DFT results

DD-RSH-CAM predicts that Ag incorporated on the La sublattice (Ag<sub>La</sub>) in C-type La<sub>2</sub>O<sub>3</sub> (Wyckoff 24d, CN = 6 (O), d<sub>avg</sub> = 2.45 Å) (remark: this charge state isn't settled) has a closest silver–oxygen distance, charge state -1 of 2.15 Å, an Ag displacement from the ideal lattice site, charge state -1 of 0.63 Å, a closest silver–oxygen distance, charge state -2 of 2.31 Å, an Ag displacement from the ideal lattice site, charge state -2 of 0.71 Å, a closest silver–oxygen distance, charge state -4 of 2.53 Å and an Ag displacement from the ideal lattice site, charge state -4 of 1.26 Å. HSE06 predicts that interstitial Ag in YAG (Y3Al5O12) (Ia-3d) (remark: this charge state isn't settled) has a closest silver–oxygen distance, charge state +4 of 1.90 Å, a closest silver–oxygen distance, charge state +3 of 1.86 Å, a closest silver–oxygen distance, charge state +2 of 1.93 Å and a closest silver–oxygen distance, charge state +1 of 2.01 Å. r2SCAN predicts that Ag incorporated on the Ti sublattice (Ag<sub>Ti</sub>) in tetragonal TiBaO<sub>3</sub> (remark: the perfect host is probably unstable at 0 K) has a closest silver–oxygen distance, charge state +1 of 2.02 Å, an Ag displacement from the ideal lattice site, charge state +1 of 0.14 Å, a closest silver–oxygen distance, charge state 0 of 2.01 Å, an Ag displacement from the ideal lattice site, charge state 0 of 0.10 Å, a closest silver–oxygen distance, charge state -2 of 2.13 Å and an Ag displacement from the ideal lattice site, charge state -2 of 0.10 Å.